Calculated properties

Crystal	Space group	System	Theory	Work function [eV]
C2 V3(010) surface	Cmcm	t$_{film}$ = 13.9 Å	r²SCAN	4.67